Cs4HgP2 (R-3m) | PBEsol | frequency of the lowest Γ-point optical mode (negative values denote imaginary frequencies) 32.16 cm⁻¹
InBAsSb (R3m) | PET-MAD-S 1.6 (machine-learned potential) | frequency of the lowest Γ-point optical mode (negative values denote imaginary frequencies) 27.35 cm⁻¹
TaNb₇N₈ (Fmm2) | MACE-MPA-0 (machine-learned potential) | frequency of the lowest Γ-point optical mode (negative values denote imaginary frequencies) 155.5 cm⁻¹
RuNiSi₄ (P4/mmm) | MACE-MPA-0 (machine-learned potential) (remark: doubtful: it relaxed to a cell whose proportions differ from the given one's by over 8%) | frequency of the lowest Γ-point optical mode (negative values denote imaginary frequencies) 93.11 cm⁻¹
half-Heusler TiPtGe, +0.8% (001) biaxial strain | PBEsol | frequency of the lowest Γ-point optical mode (negative values denote imaginary frequencies) 194.8 cm⁻¹
Ca₂BiNbO₆ (I4/m) | SevenNet-l3i5 (machine-learned potential) | frequency of the lowest Γ-point optical mode (negative values denote imaginary frequencies) -198.1 cm⁻¹
cooperite (PtS), +2% (001) biaxial strain | optB88-vdW | frequency of the lowest Γ-point optical mode (negative values denote imaginary frequencies) 98.63 cm⁻¹
cubic SrHfO3 (Pm-3m) | rSCAN | frequency of the lowest Γ-point optical mode (negative values denote imaginary frequencies) 40.56 cm⁻¹
InGaPAs (R3m) | PBE | frequency of the lowest Γ-point optical mode (negative values denote imaginary frequencies) 55.52 cm⁻¹
cubic Cs₃AlF₆ | PBEsol | frequency of the lowest Γ-point optical mode (negative values denote imaginary frequencies) -46.48 cm⁻¹ | mean clamped-ion dielectric constant 2.333 | directionally averaged long-wavelength refractive index 1.527 | birefringence n_∥ − n_⊥ relative to the optic axis 0.000
In₂PSb (P4̄m2) | PBE+D3(BJ) | frequency of the lowest Γ-point optical mode (negative values denote imaginary frequencies) 45.03 cm⁻¹
ScCuTe2 (P3m1), +1% uniaxial strain along [11-20] | PET-OMat-S+D3(BJ) (machine-learned potential) | frequency of the lowest Γ-point optical mode (negative values denote imaginary frequencies) 69.80 cm⁻¹
KAgTe (P4/nmm) | PBEsol | frequency of the lowest Γ-point optical mode (negative values denote imaginary frequencies) 15.26 cm⁻¹
MgZnGe₂O₆ (R3) | MACE-MPA-0 (machine-learned potential) | frequency of the lowest Γ-point optical mode (negative values denote imaginary frequencies) 120.6 cm⁻¹
Cd₄SSe₂Te (P3m1), -2% (0001) biaxial strain | PBEsol | frequency of the lowest Γ-point optical mode (negative values denote imaginary frequencies) 22.25 cm⁻¹
Al₃N₂P (P3m1) | PET-OMat-S (machine-learned potential) | frequency of the lowest Γ-point optical mode (negative values denote imaginary frequencies) 74.45 cm⁻¹